Calculated properties

r2SCAN meta-GGA run on NaLuSiO4 (space group Pnma) finished: ε∞ (r2SCAN) = 2.90
r2SCAN+U run on MgMo2O4 (space group Fd-3m) finished: ρ = 5.49 g/cm^3, energy above the convex hull of competing phases = -4 meV atom⁻¹